We ran PBEsol on beta-SrCN2 (R-3m) (+1.8% shear strain between [11-20] and [0001]) and found that its energy relative to the unstrained cell is 0.095 meV/atom and its shear stress is 0.101 GPa. We ran SevenNet-0+D3(BJ) (machine-learned potential) on MgGeP2O8 (C2/m) (+2% uniaxial strain along [001], other dimensions held) and found that its energy relative to the unstrained cell is 1.594 meV/atom and its uniaxial stress, positive in tension is 2.359 GPa. We ran PBEsol+D3(BJ) on zinc-blende GaN (No. 216) ((110) biaxial strain, ε = -1.2%) and found that its energy relative to the unstrained cell is 4.216 meV/atom and its mean in-plane stress, positive in tension is -5.081 GPa. When rhombohedral ordered In0.2Ga0.8Sb (No. 160) ((0001) biaxial strain, ε = +1.2%) is calculated with r2SCAN, the energy relative to the unstrained cell is 2.954 meV/atom and the mean in-plane stress, positive in tension is 1.281 GPa.